AlSb in P4₂/mnm, No. 136
functional: HSE
cell length a: 7.517 Å
c-axis lattice parameter: 4.374 Å
crystallographic density D_x: 3.998 g/cc
average nearest-neighbor distance: 2.658 Å
minimum nearest-neighbour distance: 2.658 Å
measured: AlSb (sphalerite, F-43m): density 4.218 g/cm³

Al₂GaN₃ in C2/m, No. 12, C_N defect (site 1 of 4), 1 out of 18
functional: r²SCAN
cell length a: 12.70 Å
unit-cell edge length b: 2.905 Å
c-axis lattice parameter: 5.818 Å
average bond length at the dopant site (6 nearest neighbors): 2.051 Å
relative change in mean atomic volume: 0.914 %

ordered Sc₀.₅In₀.₅N in Pmc2₁, No. 26
functional: GGA-PBEsol
cell length a: 3.540 Å
unit-cell edge length b: 6.101 Å
c-axis lattice parameter: 5.475 Å
crystallographic density D_x: 5.275 g/cc
average nearest-neighbor distance: 2.107 Å
mean nearest-neighbour (NN) distance of indium for a coordination number of 4: 2.164 Å

P₂S₆SbTl in P2₁, No. 4, In_Tl defect, 1 out of 4
functional: HSE
cell length a: 6.694 Å
unit-cell edge length b: 8.032 Å
c-axis lattice parameter: 9.800 Å
average bond length at the dopant site (12 nearest neighbors): 3.564 Å
relative change in mean atomic volume: -0.461 %

tetragonal rutile O₂V, Se_O defect, 1 out of 16
functional: r²SCAN
remark: doubtful: the cell may not be fully relaxed
cell length a: 4.860 Å
c-axis lattice parameter: 2.863 Å
relative change in mean atomic volume: 13.94 %

BaCu₃InS₄ in Ama2, No. 40
functional: r²SCAN
cell length a: 10.56 Å
unit-cell edge length b: 10.76 Å
c-axis lattice parameter: 6.684 Å

PdRh₃Y₄ in P4/mmm, No. 123, Ni_Rh defect (site 3 of 3), 1 out of 12
functional: r²SCAN
cell length a: 4.846 Å
c-axis lattice parameter: 6.897 Å
average bond length at the dopant site (8 nearest neighbors): 2.951 Å
relative change in mean atomic volume: -0.197 %

Sb₃ScSe₃Te₃ in Cm, No. 8, Pb_Sb defect (site 2 of 3), 1 out of 9
functional: r2SCAN+D3(BJ)
cell length a: 7.079 Å
unit-cell edge length b: 4.088 Å
c-axis lattice parameter: 20.39 Å
average bond length at the dopant site (6 nearest neighbors): 3.109 Å
relative change in mean atomic volume: 0.568 %

CHf₃N₆Zr₄ in P1, No. 1, O_N defect (site 1 of 6), 1 out of 12
functional: r²SCAN
cell length a: 3.239 Å
unit-cell edge length b: 5.616 Å
c-axis lattice parameter: 9.718 Å
average bond length at the dopant site (6 nearest neighbors): 2.368 Å
relative change in mean atomic volume: 0.161 %

Se₈SnTaTi₂ in P3m1, No. 156, Bi_Ti defect (site 2 of 2), dopant: Bi, 25%
functional: r2SCAN+D3(BJ)
cell length a: 3.652 Å
c-axis lattice parameter: 24.75 Å
average bond length at the dopant site (6 nearest neighbors): 2.816 Å
relative change in mean atomic volume: 3.443 %

AsGePZn in I2₁2₁2₁, No. 24, Sn_Ge defect, 1 out of 8
functional: r²SCAN
cell length a: 5.565 Å
unit-cell edge length b: 5.603 Å
c-axis lattice parameter: 11.04 Å
average bond length at the dopant site (4 nearest neighbors): 2.538 Å
relative change in mean atomic volume: 1.595 %

VNi2Al in P4/mmm
functional: GGA-PBEsol
cell length a: 2.640 Å
c-axis lattice parameter: 6.669 Å
crystallographic density D_x: 6.979 g/cc
average nearest-neighbor distance: 2.483 Å
minimum nearest-neighbour distance: 2.463 Å

AlB₂ in P6/mmm, No. 191, Pt_Al defect, 1 out of 24
functional: r²SCAN
cell length a: 2.999 Å
c-axis lattice parameter: 3.275 Å
average bond length at the dopant site (12 nearest neighbors): 2.439 Å
relative change in mean atomic volume: 0.613 %

Ba₆IrPt₂ in R3̄, No. 148
functional: r²SCAN
cell length a: 7.861 Å
c-axis lattice parameter: 22.42 Å

GeMnNa₂O₄ in Pc, No. 7, Cu_Mn defect, 1 out of 4
functional: r²SCAN
cell length a: 5.323 Å
unit-cell edge length b: 5.641 Å
c-axis lattice parameter: 8.975 Å
average bond length at the dopant site (4 nearest neighbors): 1.969 Å
relative change in mean atomic volume: -1.536 %

Al₉TaTi₂ in C2/m, No. 12
functional: r²SCAN
cell length a: 13.79 Å
unit-cell edge length b: 5.409 Å
c-axis lattice parameter: 5.062 Å
crystallographic density D_x: 4.595 g/cc
average nearest-neighbor distance: 2.695 Å
β angle of the conventional unit cell: 96.11 deg

ThBrCl in P21/m, I substituting for Br, 1 in 8
functional: r2SCAN+D3(BJ)
cell length a: 6.304 Å
unit-cell edge length b: 3.650 Å
c-axis lattice parameter: 7.463 Å
average bond length at the dopant site (3 nearest neighbors): 3.188 Å
relative change in mean atomic volume: 2.178 %

Al₃Ga₃N₇Sc in R3m, No. 160, C_N defect (site 4 of 7), dopant: C, 3.57%
functional: r²SCAN
cell length a: 2.965 Å
c-axis lattice parameter: 50.91 Å
average bond length at the dopant site (6 nearest neighbors): 2.133 Å
relative change in mean atomic volume: 0.502 %

hexagonal diamond Si in P63/mmc, Nb substituting for Si, 1 in 36
functional: r²SCAN
cell length a: 3.845 Å
c-axis lattice parameter: 6.375 Å
average bond length at the dopant site (4 nearest neighbors): 2.510 Å
relative change in mean atomic volume: 1.447 %

W2S3Te in P3m1, P substituting for S (site 2 of 6), 1 in 18
functional: r2SCAN+D3(BJ)
cell length a: 3.262 Å
c-axis lattice parameter: 25.27 Å
average bond length at the dopant site (3 nearest neighbors): 2.430 Å
relative change in mean atomic volume: -0.865 %

GeMnTa in P6̄2m, No. 189
functional: GGA-PBEsol
cell length a: 6.414 Å
c-axis lattice parameter: 3.530 Å

LaPdPt₂Si₂ in C2/m, No. 12, Ir_Pt defect, 1 out of 8
functional: r²SCAN
cell length a: 7.278 Å
unit-cell edge length b: 4.203 Å
c-axis lattice parameter: 7.074 Å
average bond length at the dopant site (7 nearest neighbors): 2.593 Å
relative change in mean atomic volume: -0.322 %

Fe5Co2Ni in I4/mmm
functional: r²SCAN
cell length a: 5.690 Å
c-axis lattice parameter: 5.694 Å

AlAsGa₂N₂ in P3m1, No. 156, Si_Al defect (3-fold site), 1 out of 6
functional: r²SCAN
cell length a: 3.411 Å
c-axis lattice parameter: 17.05 Å
average bond length at the dopant site (3 nearest neighbors): 1.883 Å
relative change in mean atomic volume: 0.007 %

Co₂Fe₄Mn in Fmm2, No. 42, Ru_Fe defect (next to 6 Fe and 2 Mn), dopant: Ru, 12.5%
functional: GGA-PBEsol
cell length a: 2.790 Å
unit-cell edge length b: 4.003 Å
c-axis lattice parameter: 27.88 Å
average bond length at the dopant site (8 nearest neighbors): 2.478 Å
relative change in mean atomic volume: 2.676 %

Bi₂SbZr₄ in I4̄2d, No. 122
functional: r²SCAN
cell length a: 8.752 Å
c-axis lattice parameter: 8.800 Å

Ag₂Sr₂Y in P4/mbm, No. 127, Au_Ag defect, 1 out of 12
functional: r²SCAN
cell length a: 8.157 Å
c-axis lattice parameter: 4.705 Å
average bond length at the dopant site (9 nearest neighbors): 3.258 Å
relative change in mean atomic volume: -0.468 %

η2-AlCu, Pd_Cu defect (site 2 of 3), 1 out of 15
functional: r²SCAN
cell length a: 11.99 Å
unit-cell edge length b: 4.076 Å
c-axis lattice parameter: 6.876 Å
average bond length at the dopant site (11 nearest neighbors): 2.617 Å
relative change in mean atomic volume: 0.975 %

CuLaNiSi₂ in P4/nmm, No. 129
functional: r²SCAN
cell length a: 4.114 Å
c-axis lattice parameter: 9.756 Å
crystallographic density D_x: 6.383 g/cc
average nearest-neighbor distance: 2.537 Å
minimum nearest-neighbour distance: 2.350 Å

Al₃BaMn in Pm3̄m, No. 221
functional: r²SCAN
cell length a: 4.757 Å

IMgO₆Tl in P312, No. 149
functional: r²SCAN
cell length a: 5.177 Å
c-axis lattice parameter: 4.685 Å

GeHfTi in P31m, No. 157, Mo_Hf defect, 1 out of 9
functional: r²SCAN
cell length a: 7.002 Å
c-axis lattice parameter: 3.681 Å
average bond length at the dopant site (11 nearest neighbors): 2.927 Å
relative change in mean atomic volume: -1.579 %